TiN (space group P6̄m2, hexagonal), keeping the MoN lattice | OFR2 | density of states within about 0.2 eV of the Fermi level 0.395 states/eV per atom | mean Fermi velocity 3.013 10⁵ m/s | spin polarisation near the Fermi level 29.52 % | largest spin moment on one atom 0.632 μB
ScRuNiIn (space group F4̄3m, cubic) | PBEsol | density of states within about 0.2 eV of the Fermi level 0.347 states/eV per atom | mean Fermi velocity 3.720 10⁵ m/s | shear modulus (Hill average) 63.83 GPa | Young's modulus (Hill average) 168.3 GPa | elastic constant C11 213.8 GPa | elastic constant C12 125.0 GPa
AgSn₂ (space group P6₃/mmc, hexagonal) | PBEsol | density of states within about 0.2 eV of the Fermi level 0.402 states/eV per atom | Drude plasma energy (mean over directions) 8.069 eV | Drude plasma energy (in the basal plane) 8.031 eV | Drude plasma energy (along c) 8.142 eV | resistivity times mean free path, ρλ (mean over directions) 9.133 10⁻¹⁶ Ω m² | resistivity times mean free path, ρλ (in the basal plane) 9.216 10⁻¹⁶ Ω m²
MgZn₂Te₃ (space group P3̄m1, trigonal) | PBEsol | density of states within about 0.2 eV of the Fermi level 0.409 states/eV per atom | shear modulus (Hill average) 24.34 GPa | Young's modulus (Hill average) 64.12 GPa | elastic constant C11 87.49 GPa | elastic constant C12 43.75 GPa | elastic constant C13 43.82 GPa
CsNaHgF₆ (space group P3m1, trigonal) | r²SCAN (remark: doubtful: the average over energy may be far from the value at the Fermi level itself, and can even change the other way) | density of states within about 0.2 eV of the Fermi level 0.910 states/eV per atom
NbRh₂Cu (space group Fm3̄m, cubic) | r2SCAN-L | density of states within about 0.2 eV of the Fermi level 0.298 states/eV per atom | mean Fermi velocity 4.362 10⁵ m/s
CsCd₂ (space group Imma, orthorhombic) | PBEsol | density of states within about 0.2 eV of the Fermi level 0.726 states/eV per atom | shear modulus (Hill average) 7.15 GPa | Young's modulus (Hill average) 18.56 GPa | Poisson's ratio (Hill average) 0.299 | longitudinal speed of sound in a polycrystal 2.089 km/s | transverse speed of sound in a polycrystal 1.119 km/s
SrRhGa (space group P4/nmm, tetragonal), biaxial ε∥ = +1.5%, (001) plane | LDA | density of states within about 0.2 eV of the Fermi level 0.272 states/eV per atom | energy relative to the unstrained cell 4.272 meV/atom | mean in-plane stress, positive in tension 2.028 GPa
InCuSn (space group F-43m) | OFR2 | density of states within about 0.2 eV of the Fermi level 0.358 states/eV per atom | mean Fermi velocity 11.26 10⁵ m/s
Ni2CuIn4 (space group I4/mmm) | r2SCAN+rVV10 (remark: doubtful) | density of states within about 0.2 eV of the Fermi level 0.363 states/eV per atom
TiAu₄ (space group I4/m, tetragonal), uniaxial strain ∥ [100]: +1.5% | r²SCAN | density of states within about 0.2 eV of the Fermi level 0.626 states/eV per atom | energy relative to the unstrained cell 0.902 meV/atom | uniaxial stress, positive in tension 1.167 GPa
HfSnSe₂Te₂ (space group P3̄m1, trigonal), uniaxial strain ∥ [0001]: -2.4% | OFR2 | density of states within about 0.2 eV of the Fermi level 0.149 states/eV per atom
MoSi₂ (space group P4/mmm, tetragonal) | MS2 | density of states within about 0.2 eV of the Fermi level 0.502 states/eV per atom | mean Fermi velocity 3.195 10⁵ m/s
RhCu₂Zn₃ (space group P4/mmm, tetragonal) | r²SCAN | density of states within about 0.2 eV of the Fermi level 0.280 states/eV per atom | Drude plasma energy (mean over directions) 6.840 eV | Drude plasma energy (in the basal plane) 6.821 eV | Drude plasma energy (along c) 6.879 eV | resistivity times mean free path, ρλ (mean over directions) 9.949 10⁻¹⁶ Ω m² | resistivity times mean free path, ρλ (in the basal plane) 9.802 10⁻¹⁶ Ω m²
ScAuIn₅ (space group P4/mmm, tetragonal) | PBEsol | density of states within about 0.2 eV of the Fermi level 0.473 states/eV per atom | shear modulus (Hill average) 10.55 GPa | Young's modulus (Hill average) 30.10 GPa | elastic constant C11 94.16 GPa | elastic constant C12 43.31 GPa | elastic constant C13 63.75 GPa
Ti₃Mo₃PtAl (space group R3, rhombohedral) | TM | density of states within about 0.2 eV of the Fermi level 0.928 states/eV per atom
MoRuNi₂ (space group Pmm2, orthorhombic) | BLYP | density of states within about 0.2 eV of the Fermi level 0.996 states/eV per atom | mean Fermi velocity 2.673 10⁵ m/s
CaAuInGa (space group C2/m, monoclinic) | WC | density of states within about 0.2 eV of the Fermi level 0.314 states/eV per atom
VAgGa₂ (space group P4/mmm, tetragonal) | r²SCAN | density of states within about 0.2 eV of the Fermi level 0.422 states/eV per atom | Drude plasma energy (mean over directions) 3.996 eV | Drude plasma energy (in the basal plane) 4.048 eV | Drude plasma energy (along c) 3.890 eV | resistivity times mean free path, ρλ (mean over directions) 15.92 10⁻¹⁶ Ω m² | resistivity times mean free path, ρλ (in the basal plane) 15.23 10⁻¹⁶ Ω m²
Lu₂PdAg (space group P4/mmm, tetragonal), uniaxial strain ∥ [110]: +1% | HSE06 (remark: doubtful) | density of states within about 0.2 eV of the Fermi level 0.511 states/eV per atom | mean Fermi velocity 7.337 10⁵ m/s
Nb5Mo3 (space group P4/mmm), at 4.5 GPa | mBEEF | density of states within about 0.2 eV of the Fermi level 0.680 states/eV per atom
W₂IrCo (space group P4/mmm, tetragonal), keeping the W₂IrRh lattice | BEEF-vdW | density of states within about 0.2 eV of the Fermi level 0.680 states/eV per atom | mean Fermi velocity 4.578 10⁵ m/s | Drude plasma energy (mean over directions) 5.731 eV | Drude plasma energy (in the basal plane) 6.172 eV | Drude plasma energy (along c) 4.729 eV | resistivity times mean free path, ρλ (mean over directions) 8.988 10⁻¹⁶ Ω m²
VNi₂ (space group Cmcm, orthorhombic) | PBEsol+SOC | density of states within about 0.2 eV of the Fermi level 0.867 states/eV per atom | largest spin moment on one atom 0.384 μB | largest orbital moment on one atom, in size 0.001 μB
MoAuZn (space group P4mm) | HSE06 | density of states within about 0.2 eV of the Fermi level 0.497 states/eV per atom | shear modulus (Hill average) 51.08 GPa | Young's modulus (Hill average) 138.8 GPa | elastic constant C11 307.7 GPa | elastic constant C12 80.70 GPa | elastic constant C13 127.2 GPa
Mg₄RhPd₂Au (space group R3̄m, rhombohedral), uniaxial strain ∥ [0001]: +2% | r2SCAN+SOC | density of states within about 0.2 eV of the Fermi level 0.402 states/eV per atom | energy relative to the unstrained cell 3.059 meV/atom | uniaxial stress, positive in tension 3.064 GPa
Nb₃Mn (space group Cmmm, orthorhombic) | PBEsol | density of states within about 0.2 eV of the Fermi level 1.044 states/eV per atom | mean Fermi velocity 3.870 10⁵ m/s | shear modulus (Hill average) 57.32 GPa | Young's modulus (Hill average) 156.8 GPa | Poisson's ratio (Hill average) 0.368 | longitudinal speed of sound in a polycrystal 5.592 km/s
Ti2PtSi2 (space group Immm) | LAK | density of states within about 0.2 eV of the Fermi level 0.640 states/eV per atom
CoSn2 (space group I4/mcm), -1.2% uniaxial strain along [100] | LDA (VWN) | density of states within about 0.2 eV of the Fermi level 0.506 states/eV per atom
ordered Mg₀.₅Cd₀.₅SnSb₀.₅As₁.₅ (space group Cm, monoclinic) | MS1 | density of states within about 0.2 eV of the Fermi level 0.053 states/eV per atom
TiPt₂Se₄Te₂ (space group P3̄m1, trigonal), uniaxial strain ∥ [112̄0]: +1% | HSE06+D3(BJ) | density of states within about 0.2 eV of the Fermi level 0.173 states/eV per atom | spin polarisation near the Fermi level 38.93 % | largest spin moment on one atom 0.512 μB | energy relative to the unstrained cell -2.114 meV/atom | uniaxial stress, positive in tension 0.727 GPa
NbMnRuIr (space group F4̄3m, cubic), biaxial ε∥ = +1%, (111) plane | PBEsol | density of states within about 0.2 eV of the Fermi level 0.389 states/eV per atom | mean Fermi velocity 4.109 10⁵ m/s | spin polarisation near the Fermi level 29.08 % | largest spin moment on one atom 3.709 μB | energy relative to the unstrained cell 4.097 meV/atom | mean in-plane stress, positive in tension 4.455 GPa
BaHfAu₂Ga₂ (space group P6̄m2, hexagonal) | SCAN+rVV10 | density of states within about 0.2 eV of the Fermi level 0.429 states/eV per atom